First-principles data

At the PET-OMAD-S (machine-learned potential) level, RbIn2TlSe4 (P-6m2) shows an elastic tensor component C$_{44}$ of 18.08 GPa, a Hill-averaged Poisson ratio of 0.313, a longitudinal sound velocity v$_{l}$ (polycrystalline) of 3.195 km/s, a v$_{t}$ (polycrystal) of 1.667 km/s and a Debye temperature from elastic constants of 184.7 K.

According to MACE-MPA-0 (machine-learned potential), La$_{2}$RuAlO$_{6}$ (R$\bar{3}$) has an elastic tensor component C$_{44}$ of 56.24 GPa, a Hill-averaged Poisson ratio of 0.361, a longitudinal sound velocity v$_{l}$ (polycrystalline) of 5.949 km/s, a v$_{t}$ (polycrystal) of 2.777 km/s and a Debye temperature from elastic constants of 406.9 K.

At the SevenNet-l3i5 (machine-learned potential) level, CaTaNO2 (P4/mmm) shows an elastic tensor component C$_{44}$ of 89.01 GPa, a Hill-averaged Poisson ratio of 0.271, a longitudinal sound velocity v$_{l}$ (polycrystalline) of 7.143 km/s, a v$_{t}$ (polycrystal) of 4.001 km/s and a Debye temperature from elastic constants of 562.7 K.

According to SevenNet-l3i5 (machine-learned potential), CuAu-ordered InGaP2 (P-4m2) has an elastic tensor component C$_{44}$ of 44.79 GPa, a Hill-averaged Poisson ratio of 0.248, a Vickers hardness predicted by an empirical model of 5.713 GPa, a longitudinal sound velocity v$_{l}$ (polycrystalline) of 5.097 km/s, a v$_{t}$ (polycrystal) of 2.950 km/s and a Debye temperature from elastic constants of 340.2 K.

At the MACE-MPA-0 (machine-learned potential) level, Cu4Ga3Sn3 (P3m1) shows an elastic tensor component C$_{44}$ of 24.98 GPa, a Hill-averaged Poisson ratio of 0.352, a longitudinal sound velocity v$_{l}$ (polycrystalline) of 3.583 km/s, a v$_{t}$ (polycrystal) of 1.710 km/s and a Debye temperature from elastic constants of 215.1 K.

According to PET-OMat-S (machine-learned potential), Li$_{5}$PSe (P4/mmm) has an elastic tensor component C$_{44}$ of 45.85 GPa, a Hill-averaged Poisson ratio of 0.169, a longitudinal sound velocity v$_{l}$ (polycrystalline) of 6.143 km/s, a v$_{t}$ (polycrystal) of 3.876 km/s and a Debye temperature from elastic constants of 513.1 K.

At the SevenNet-0 (machine-learned potential) level, Mn$_{3}$PO$_{7}$ (R3m) shows an elastic tensor component C$_{44}$ of 15.22 GPa, a Hill-averaged Poisson ratio of 0.443, a longitudinal sound velocity v$_{l}$ (polycrystalline) of 5.510 km/s, a v$_{t}$ (polycrystal) of 1.768 km/s and a Debye temperature from elastic constants of 259.5 K.

According to PET-MAD-S 1.6 (machine-learned potential), AuAg4 (I4/mmm) has an elastic tensor component C$_{44}$ of 40.48 GPa, a Hill-averaged Poisson ratio of 0.358, a longitudinal sound velocity v$_{l}$ (polycrystalline) of 3.293 km/s, a v$_{t}$ (polycrystal) of 1.548 km/s and a Debye temperature from elastic constants of 199.7 K.